Calculated properties

crystal	symmetry	system	method	result
monoclinic ScIn<sub>2</sub>AlO<sub>6</sub>	Cm, monoclinic	+1% biaxial strain parallel to (010)	LDA	longest Sc–neighbour distance in the first coordination sphere 2.188 angstrom; ε<sub>⊥</sub> (normal to the (010) plane) -0.673 %
monoclinic ScIn<sub>2</sub>GaN<sub>4</sub>	Cm, monoclinic	-1.5% biaxial strain parallel to (001)	PBEsol	longest Sc–neighbour distance in the first coordination sphere 2.123 angstrom; ε<sub>⊥</sub> (normal to the (001) plane) 1.452 %
Y3Sc2InN6	P2/m	+1.5% uniaxial strain along [100]	PBEsol	longest Sc–neighbour distance in the first coordination sphere 2.394 angstrom; average transverse strain -0.318 %
GeSc2Se2Te2	Imm2	+1% uniaxial strain along [010]	PBEsol	longest Sc–neighbour distance in the first coordination sphere 2.909 angstrom; average transverse strain -0.095 %
monoclinic Y<sub>2</sub>Sc<sub>2</sub>AlIn<sub>3</sub>N<sub>8</sub>	P2, monoclinic	-0.75% axial strain in the [001] direction	PBE	longest Sc–neighbour distance in the first coordination sphere 2.353 angstrom; average transverse strain 0.181 %
orthorhombic scandium(III) selenide	Pnma, orthorhombic	+2% biaxial strain parallel to (100)	r2SCAN	longest Sc–neighbour distance in the first coordination sphere 2.865 angstrom; ε<sub>⊥</sub> (normal to the (100) plane) -1.490 %
monoclinic Sc<sub>2</sub>InAl<sub>2</sub>N<sub>5</sub>	C2/m, monoclinic	-1% biaxial strain parallel to (010)	PBEsol	longest Sc–neighbour distance in the first coordination sphere 2.321 angstrom; ε<sub>⊥</sub> (normal to the (010) plane) 0.489 %
monoclinic ordered Sc<sub>0.875</sub>In<sub>0.125</sub>N	P2/m, monoclinic	at a pressure of 12 GPa	PBE	longest Sc–neighbour distance in the first coordination sphere 2.244 angstrom; volume change -5.361 %
monoclinic LuLa<sub>4</sub>Sc<sub>3</sub>Si<sub>4</sub>	C2/m, monoclinic	+1% axial strain in the [001] direction	PBEsol	longest Sc–neighbour distance in the first coordination sphere 3.080 angstrom; average transverse strain -0.182 %
KScSn2O6	Amm2	at 8 GPa	r2SCAN	longest Sc–neighbour distance in the first coordination sphere 2.226 angstrom; volume change -4.933 %
monoclinic ordered Sc<sub>0.5</sub>In<sub>0.5</sub>N	C2/m, monoclinic	-1% biaxial strain parallel to (001)	PBEsol	longest Sc–neighbour distance in the first coordination sphere 2.295 angstrom; ε<sub>⊥</sub> (normal to the (001) plane) 0.808 %
monoclinic Ge<sub>2</sub>Sc<sub>2</sub>S<sub>2</sub>Te<sub>3</sub>	Cm, monoclinic	at a pressure of 6 GPa	r2SCAN	longest Sc–neighbour distance in the first coordination sphere 2.950 angstrom; volume change -10.41 %
monoclinic Sc<sub>4</sub>Ir<sub>7</sub>Co	C2/m, monoclinic	+1.6% axial strain in the [001] direction	PBEsol	longest Sc–neighbour distance in the first coordination sphere 3.195 angstrom; average transverse strain -0.441 %
monoclinic ordered Sc<sub>0.25</sub>In<sub>0.75</sub>N	Cm, monoclinic	+1.6% biaxial strain parallel to (001)	PBEsol	longest Sc–neighbour distance in the first coordination sphere 2.114 angstrom; ε<sub>⊥</sub> (normal to the (001) plane) -1.651 %
monoclinic LaScSi<sub>2</sub>O<sub>7</sub>	C2, monoclinic	-1% biaxial strain parallel to (001)	PBE	longest Sc–neighbour distance in the first coordination sphere 2.213 angstrom; ε<sub>⊥</sub> (normal to the (001) plane) 1.101 %